DFT results

[r2SCAN] Lu2Mo4O15 (P2_1/c, No. 14): elastic stiffness constant C11 = 86.1 GPa, elastic stiffness constant C12 = 31.8 GPa, elastic stiffness constant C13 = 23.4 GPa, elastic stiffness constant C22 = 116 GPa, elastic stiffness constant C23 = 48.2 GPa, elastic stiffness constant C33 = 76.0 GPa
[r2SCAN] CuAl5Se8 (C2, No. 5): ⟨q_Bader⟩(Cu) = 0.41 e, ⟨q_Bader⟩(Al) = 2.21 e, ⟨q_Bader⟩(Se) = -1.43 e
[r2SCAN] La6RuIrPt2 (R3): shear modulus of elasticity = 17.2 GPa, modulus of elasticity in tension = 46.1 GPa, Poisson's ratio ν = 0.34, volumetric mass density = 8.20 g/cm3, incompressibility K = 47.0 GPa, Ranganathan–Ostoja-Starzewski anisotropy index = 0.18
[r2SCAN with spin–orbit coupling] lithium hexafluoroniobate (R-3, No. 148): spin splitting of the valence band = 0.00 meV, VB spin-splitting coefficient α = 0.00 eV Å, split-off gap in the conduction band = 0.13 eV, conduction-electron spin splitting = 0.00 meV, spin-splitting strength α in the conduction band = 0.00 eV Å
[r2SCAN] Hf3RhCu2 (Cmmm, No. 65): plasma frequency = 4.16 eV, root-mean-square Fermi velocity = 3.71 ×10⁵ m/s, product of resistivity and mean free path = 11.3 ×10⁻¹⁶ Ω m², lowest plasma frequency ωp = 3.41 eV, maximum Drude plasma frequency = 5.01 eV, product of resistivity and electron mean free path along the most favourable axis = 8.25 ×10⁻¹⁶ Ω m²
[r2SCAN] LaYS3 (P21/m): avg. Bader vol. (La) = 20.6 Å³, avg. Bader vol. (Y) = 14.5 Å³, avg. Bader vol. (S) = 28.2 Å³
[HSE06] scandium zirconate (P1, No. 1): calculated smallest direct band-gap energy Eg,dir = 5.78 eV, calculated SOC-corrected band gap = 5.76 eV
[r2SCAN] Pt2B (Fddd, No. 70): shear modulus of elasticity = 54.7 GPa, modulus of elasticity in tension = 153 GPa, Poisson's ratio ν = 0.40, volumetric mass density = 16.9 g/cm3, incompressibility K = 241 GPa, Ranganathan–Ostoja-Starzewski anisotropy index = 7.2